Computed values

Crystal, System, Theory, Remark, "Core-level Pt 4f7/2 binding energy (from the Fermi level, calibrated to one measured line) [eV]", Core-level Pt 4f7/2 binding-energy shift (relative to the substrate's own line) [eV]
clean Pt(111) surface, "surface Pt atom (bonded to H and 9 Pt, and to Si of the adsorbate; 0.2 Å above the adsorbate-free surface's top heavy atom) beside reacted SiHMe3 (split into C3H9Si (on Pt) and H (on Pt)), θ = 0.94 nm⁻²", RPBE ΔSCF on r2SCAN+rVV10 geometries, "its lab check passed, but had no case like this; other products may be lower", 71.48, 0.42